Simulation summary

sodium rhodium arsenide (NaRhAs) (space group P213) was studied in PBEsol+DMFT, where its long-time d-shell moment in the paramagnet (maximum over sites) equals 0.069 μB, its highest instantaneous on-site magnetic moment of the d electrons equals 1.149 μB and its effective mass enhancement equals 1.083. hexagonal MnNiSi (at 3 GPa) was studied in PBEsol+DMFT, where its long-time d-shell moment in the paramagnet (maximum over sites) equals 2.169 μB and its highest instantaneous on-site magnetic moment of the d electrons equals 2.735 μB.